Calculated properties

Task: estimate the derived from a calculation of effective masses (r²SCAN on HSE06+D3's structure, without spin-orbit coupling) result for SbSI (Pnma).
Answer: limited density-of-states mass of the electrons in r2SCAN 1.20 mₑ